Calculations on an O atom (bonded to 1 In and 3 Zn; to 1 In and 2 Zn without the defect; 3.98 Å from the defect) at interstitial H (charge -1; as a hydroxyl; nearest metals Zn at 2.4 Å, Zn at 2.5 Å, In at 2.5 Å, Zn at 2.5 Å and In at 2.9 Å) in amorphous InGaZnO_x (In/Ga/Zn molar ratio 5/1/6) with HSE06 on r2SCAN geometries (remark: such values missed their lab check; a learned potential made the glass; metals trap two of the electrons, and in HSE06 such forms are almost never as stable as charge +1; includes a lasting rearrangement of the glass) yield a ¹⁷O quadrupole coupling constant (C_Q) of 4.92 MHz. Calculations on the reaction Ru(EtCp)(dmpd) → C14H19Ru* + H* (by C-H scission; Ru(EtCp)(dmpd) = (2,4-dimethylpentadienyl)(ethylcyclopentadienyl)ruthenium) at a full inhibitor layer of butanal (bound by butanal → C4H7O* + ½ H2; 3.8 per nm²), less one molecule per cell, on bare Ru(0001) (1.57 nm² cell, gas at 10 Pa) with transition-state theory on rev-vdW-DF2//r2SCAN+rVV10 (remark: not checked against measurements; assumes that the H is carried off; with estimated vibrations) yield a log10 of the net turnover frequency in s⁻¹ at 150 °C, neglecting competing reactions of 0.3, a log10 of the net turnover frequency in s⁻¹ at 250 °C, neglecting competing reactions of 0.0 and a log10 of the net turnover frequency in s⁻¹ at 350 °C, neglecting competing reactions of -0.1. With r2SCAN + T-matrix and Boltzmann transport, we obtain for a Ca<sub>Ga</sub> center in zinc blende gallium(III) arsenide (charge state -1, free-carrier scattering neglected, defect concentration 1 × 10²⁰ cm⁻³) (remark: this method missed its lab check on dopants that give free carriers) a κ<sub>lat</sub> at 300 K with the defects modeled as pure mass disorder of 39.5 W/mK. With HSE06 ΔSCF on r2SCAN+rVV10 geometries, we obtain for a C atom (bonded to 3 H and Al; one of 2 alike) of intact adsorbed AlHMe2 on silicon (100) surface (2×1) whose dimers each carry one hydrogen atom and one OH group, with all the groups on the same side of the row (areal coverage of 0.85 per square nanometer) (remark: its lab check passed, but had no case like this) a C 1s core-electron binding energy (CEBE) from the adsorbate-free substrate's vacuum level on a scale anchored to one measured line of 287.35 eV. Calculations on an Au<sub>i</sub> center in sapphire (aluminium oxide) (charge state +1) with DFT (r2SCAN) (remark: such values missed their lab check) yield an initial-state shift in O 1s core-electron binding energy (ΔCEBE) from its perfect-crystal value, for a single atom 3.0 Å from the defect center of 1.27 eV, an initial-state shift in O 1s core-electron binding energy (ΔCEBE) from its perfect-crystal value, for a single atom 3.2 Å from the defect center of -0.68 eV, an initial-state shift in O 1s core-electron binding energy (ΔCEBE) from its perfect-crystal value, for a single atom 3.3 Å from the defect center of 1.30 eV, an initial-state shift in O 1s core-electron binding energy (ΔCEBE) from its perfect-crystal value, for a single atom 3.4 Å from the defect center of -0.12 eV and an initial-state shift in O 1s core-electron binding energy (ΔCEBE) from its perfect-crystal value, for a single atom 4.0 Å from the defect center of 0.27 eV. Calculations on H2 adsorbed on amorphous MoO3 with 4.1 OH per nm² (a model of molybdenum's native oxide), carrying the product of O-H* + MoO2Cl2 → O-MoO2Cl* + HCl (1.46 nm² slab cell, gas phase at 10 Pa) with transition-state theory on rev-vdW-DF2//r2SCAN+rVV10 (remark: not checked against measurements; one patch of a glass that a learned potential made; the precursor's own reaction is doubtful) yield a log10(equilibrium coverage) of the molecularly adsorbed species at 250 °C, as a fraction of sites and with reactions neglected of -6.8. Calculations on gaseous IrCp(CO)(PH3)⁻ (doublet, anion of: carbonyl(cyclopentadienyl)(phosphine)iridium) with ωB97X-D3(BJ) (remark: the ion is at best metastable) yield a net Hirshfeld charge on the Ir atom of -0.10 e, a Cp ligand charge (Hirshfeld) of -0.53 e, a Hirshfeld charge of the carbonyl ligand of -0.32 e, a Hirshfeld partial charge on the phosphine ligand of -0.05 e, an Ir Hirshfeld spin population of 0.48 and a Hirshfeld spin density on the cyclopentadienyl ligand of 0.22. Calculations on the removal of one surface atom as H2O(g) on originally pristine α-quartz SiO<sub>2</sub>(0001) siloxane surface that has adsorbed 2.8 HBr per square nanometer (lateral cell area of 1.44 nm²) with RPBE//r2SCAN+rVV10 (remark: not checked against measurements; a rebuilt layer, which a real surface needn't reach; an upper bound) yield a removal energy at the easiest site found, with any ligands taken from the surface of 2.77 eV. With PBE0-D3(BJ)/SMD//B3LYP-D4, we obtain for HF<sub>2</sub>⁻-induced splitting of Hf(OH)<sub>3</sub>-OHf(OH)<sub>3</sub> (HfO<sub>2</sub> model cluster) at its Hf–O bond under aqueous conditions (1 further explicit water, etchant at 1 mol/L, a path on which the metal first binds the new group) (remark: this method missed its lab check; includes the metal's uptake of water; the metal may hold too few waters; with so few waters the separated reactants lie too high, so the etchant seems too reactive; forms with a further bridge, which can be much lower, were left out) a ΔG‡ of TS4 (Hf–O bond scission) measured from the separated reactants at 25 °C of -61.6 kJ/mol and a ΔG(separated reactants → product complex) at 25 °C of -76.4 kJ/mol. With transition-state theory on optB88-vdW//r2SCAN+rVV10, we obtain for the reaction O-H* + HfCp2Cl2 → O-Hf(C5H5)2Cl* + HCl (HfCp2Cl2 = dichlorobis(cyclopentadienyl)hafnium) at a full inhibitor layer of butanethiol (bound by BuSH + OH* → C4H9S* + H2O; 3.3 per nm²) on a-HfO<sub>2</sub> slab with 6.7 surface OH per nm² (1.19 nm² slab cell, gas phase at 10 Pa) (remark: not checked against measurements; from a constrained structure, not a true saddle; one patch of a glass that a learned potential made; the products lie above the transition state; the top may be a constrained point on the way into the layer; with estimated vibrations) a log10 of the first-order rate constant for reaction of the adsorbed species, in s⁻¹, at 250 °C of -4.7. With DFT (r2SCAN), we obtain for Hf<sub>0.5</sub>Zr<sub>0.5</sub>O<sub>2</sub> (polar orthorhombic Pca2₁) doped with Cd on 3.12% of the cation sublattice and charge-balanced by vacancies on 1.56% of O sites (no applied stress, one quasirandom Zr<sub>16</sub>Hf<sub>15</sub>CdO<sub>63</sub> supercell, single-domain homogeneous reversal, Pbcm-mediated, O crossing from one side of the cation planes to the other) (remark: not checked against measurements) a switching barrier E<sub>b</sub> of 160.2 meV per formula unit, a ΔE(reversed − initial), same dopant site occupancy of 0.8 meV per formula unit and a half the switched polarization along c of 66.6 μC cm⁻². With DFT (LDA), we obtain for perovskite-structured CaTiO<sub>3</sub> ((111) film clamped to the lattice of SrRuO3, space group Pc, pseudocubic axes a ≤ b ≤ c) (remark: not checked against measurements) a unit-cell dimension a of 3.798 angstrom, a b-axis lattice constant of 3.798 angstrom, a unit cell parameter c of 3.821 angstrom, a V/f.u. of 55.03 Å³, an average M–X–M angle between connected octahedra of 153.4 deg and a largest cell-angle deviation Δθ<sub>max</sub> from 90° of 2.0 deg. Calculations on the V<sub>Ga</sub>-In<sub>Ga</sub> complex in beta-gallia [C2/m] (charge-state-specific ground-state geometry) with DD-r2SCAN (remark: the supercell may bias an open shell's anisotropy; not checked against measurements) yield a minimum principal component of the elastic dipole tensor, charge state -2, Fermi level at the valence band maximum (positive for expansion) of -2.3 eV, a median eigenvalue of P<sub>ij</sub> for q = -2 and E<sub>F</sub> = E<sub>v</sub> (positive = lattice expansion) of 12.8 eV and a P<sub>max</sub>(q = -2, E<sub>F</sub> = E<sub>VBM</sub>), largest eigenvalue of the elastic dipole tensor (positive = expansion) of 17.0 eV. With transition-state theory on r2SCAN+rVV10, we obtain for the reaction RuO4 → RuO4* (between the inhibitors) at a full inhibitor layer of acetylacetone (enol) (bound by Hacac → C5H7O2* + ½ H2; 3.4 per nm²) on bare TiN(100) (1.78 nm² cell, gas at 10 Pa) (remark: not checked against measurements; each molecule is taken to wait as the bound ion; from a constrained structure, not a true saddle; other bonds change too; the top may be a constrained point on the way into the layer; with estimated vibrations) a log10(k<sub>rev</sub>/s⁻¹) at 250 °C of -14.6. With rev-vdW-DF2//r2SCAN+rVV10, we obtain for the reaction AsH3(g) → AsH2* + H* (dissociative adsorption) at the two atoms of one dimer (bare Si and bare Si) on clean Si(001)-2×1, with one As atom in the nearest like top site that isn't bonded to the site (2.36 nm² cell) (remark: r2SCAN+rVV10 missed its lab check on barriers; a lower path may exist; the adsorbed state is at another site) an activation energy with respect to the adsorbed reactant of 0.61 eV. Calculations on bilayer PtSe<sub>2</sub> (antiparallel, AbC AcB stacking) (stacking listed bottom to top, anions in uppercase, symmetric dual-gate doping, electronic temperature 300 K, fixed atomic positions) with r2SCAN+rVV10 (remark: not checked against measurements) yield a p_1/p<sub>tot</sub> (layers numbered from the bottom) at hole doping p<sub>tot</sub> = 3×10¹³ cm⁻² of 0.52, a p_2/p<sub>tot</sub> (layers numbered from the bottom) at hole doping p<sub>tot</sub> = 3×10¹³ cm⁻² of 0.48, a p_1/p<sub>tot</sub> (layers numbered from the bottom) at hole doping p<sub>tot</sub> = 1×10¹³ cm⁻² of 0.52, a p_2/p<sub>tot</sub> (layers numbered from the bottom) at hole doping p<sub>tot</sub> = 1×10¹³ cm⁻² of 0.48, a p_1/p<sub>tot</sub> (layers numbered from the bottom) at hole doping p<sub>tot</sub> = 0.3×10¹³ cm⁻² of 0.52 and a p_2/p<sub>tot</sub> (layers numbered from the bottom) at hole doping p<sub>tot</sub> = 0.3×10¹³ cm⁻² of 0.48.